DFT results

formula & case & theory & remark & result \\
\hline
amorphous In-Ga-Zn-O (In:Ga:Zn = 2:3:1) & without defects & r²SCAN & such values missed their lab check; a learned potential made the glass & average magnitude of the ¹⁷O quadrupole coupling constant C_Q (mean of 8 melt-quenched structures) 4.15 MHz; smallest site-averaged ¹⁷O C_Q magnitude among 8 quenched models 3.93 MHz; mean absolute ¹⁷O quadrupolar coupling constant C_Q (maximum of 8 quenched samples) 4.36 MHz; 1σ scatter of the mean quadrupole coupling constant magnitude C_Q of ¹⁷O over 8 quenched samples 0.15 MHz; mean size of the quadrupole coupling C_Q of ⁶⁷Zn, mean over 8 quenched samples 21.5 MHz; minimum mean magnitude of the ⁶⁷Zn nuclear quadrupole coupling constant C_Q over 8 quenched samples 19.2 MHz \\
amorphous In-Ga-Zn-O (In:Ga:Zn = 3:1:1) & 98 O atoms, quenched, defect-free, sample ID 5 & r²SCAN & such values missed their lab check; a learned potential made the glass & mean absolute ¹⁷O quadrupolar coupling constant C_Q over all sites 3.45 MHz; mean oxygen-17 quadrupolar coupling magnitude C_Q for the 47 atoms with 3 metal nearest neighbours 4.72 MHz; mean oxygen-17 quadrupolar coupling magnitude C_Q for the 51 atoms with 4 metal nearest neighbours 2.29 MHz \\
amorphous Ga-Zn oxide (Ga:Zn = 1:1) & 90 O atoms, defect-free, quenched sample 6 & r²SCAN & such values missed their lab check; a learned potential made the glass & mean absolute ¹⁷O quadrupolar coupling constant C_Q over all sites 4.32 MHz; mean oxygen-17 quadrupolar coupling magnitude C_Q for the 66 atoms with 3 metal nearest neighbours 4.91 MHz; mean oxygen-17 quadrupolar coupling magnitude C_Q for the 24 atoms with 4 metal nearest neighbours 2.72 MHz \\
amorphous In-Ga-Zn oxide (In:Ga:Zn = 1:2:1) & 99 O atoms, defect-free, quenched sample 5 & r²SCAN & such values missed their lab check; a learned potential made the glass & mean absolute ¹⁷O quadrupolar coupling constant C_Q over all sites 4.11 MHz; mean oxygen-17 quadrupolar coupling magnitude C_Q for the 65 atoms with 3 metal nearest neighbours 4.89 MHz; mean oxygen-17 quadrupolar coupling magnitude C_Q for the 33 atoms with 4 metal nearest neighbours 2.54 MHz \\
amorphous oxide of In and Zn in the atomic ratio 1:3 & without defects & r2SCAN with semicore states & such values missed their lab check; a learned potential made the glass & average magnitude of the ¹⁷O quadrupole coupling constant C_Q (mean of 7 melt-quenched structures) 2.43 MHz; smallest site-averaged ¹⁷O C_Q magnitude among 7 quenched models 2.32 MHz; mean absolute ¹⁷O quadrupolar coupling constant C_Q (maximum of 7 quenched samples) 2.57 MHz; 1σ scatter of the mean quadrupole coupling constant magnitude C_Q of ¹⁷O over 7 quenched samples 0.11 MHz; mean size of the quadrupole coupling C_Q of ⁶⁷Zn, mean over 7 quenched samples 21.2 MHz; minimum mean magnitude of the ⁶⁷Zn nuclear quadrupole coupling constant C_Q over 7 quenched samples 19.5 MHz \\